{"formula": "L21 ScPt₂In", "xc": "PBE", "formation energy from the elements [eV atom⁻¹]": -0.9}